Simulation summary

B2 RhY by rev-vdW-DF2 -> orientationally averaged unscreened plasma frequency 4.246 eV, (ρλ)_avg over directions 14.76 10⁻¹⁶ Ω m²